First-principles data

| Formula | Symmetry | System | Method | Remark | Result |
|---|---|---|---|---|---|
| tetragonal Hf4TiN5 (hafnium titanium nitride) | I4/mmm | niobium replacing hafnium (site 2 of 2), 1 in 20 | LDA | - | density of states within about 0.4 eV of the Fermi level 0.339 states/eV per atom |
| trigonal MnFeNi intermetallic | P3m1 | neutral manganese-on-iron antisite, 27-atom cell | GGA-PBEsol | - | density of states within about 0.4 eV of the Fermi level 1.368 states/eV per atom; spin polarisation near the Fermi level 0.01 %; largest spin moment on one atom 0.217 μB |
| monoclinic C3N3NbTi5 | Cm | selenium replacing nitrogen (next to 2 Nb and 4 Ti), 11.1% Se | GGA-PBEsol | - | density of states within about 0.4 eV of the Fermi level 0.348 states/eV per atom |
| monoclinic AsNbPTa | Cm | zirconium replacing niobium (next to 2 As and 4 P), under -0.75% of biaxial strain in the (010) plane (on the ordered crystal's own axes), 16.7% Zr | GGA-PBE | - | density of states within about 0.4 eV of the Fermi level 0.287 states/eV per atom |
| Si4CGe3 | Amm2 | - | r²SCAN | - | density of states within about 0.4 eV of the Fermi level 0.105 states/eV per atom |
| SnPtSSe3 | P3m1 | P substituting for Se (site 1 of 3), 1 in 12 | r²SCAN+D3(BJ)-ATM | - | density of states within about 0.4 eV of the Fermi level 0.187 states/eV per atom |
| trigonal Al3As2Ga3N3P | P31m | zinc replacing gallium (3-fold site), 1 in 9 | PBEsol+D3(BJ) | - | density of states within about 0.4 eV of the Fermi level 0.136 states/eV per atom |
| rock-salt zirconium(IV) carbide | Fm-3m | - | optB86b-vdW | - | density of states within about 0.4 eV of the Fermi level 0.158 states/eV per atom |
| tetragonal HfNbC2 (hafnium niobium carbide) | P4/mmm | tantalum replacing hafnium, 1 in 8 | LDA | - | density of states within about 0.4 eV of the Fermi level 0.295 states/eV per atom |
| 1T-TaSe2 | P-3m1 | P substituting for Se, under -2.25% of biaxial strain in the (0001) plane, 5.56% P | rev-vdW-DF2 | doubtful: the cells may differ in a second way, such as a distortion that only some of them made, so their differences needn't come from the stated change | density of states within about 0.4 eV of the Fermi level 0.380 states/eV per atom |
| LiAg3 | P63/mmc | neutral Li interstitial, under +3% of biaxial strain in the (0001) plane, 24-atom cell | r²SCAN | doubtful | density of states within about 0.4 eV of the Fermi level 0.230 states/eV per atom |
| tetragonal AuNiO2 (gold nickel oxide) | P-4m2 | - | GGA-PBEsol | - | density of states within about 0.4 eV of the Fermi level 0.615 states/eV per atom |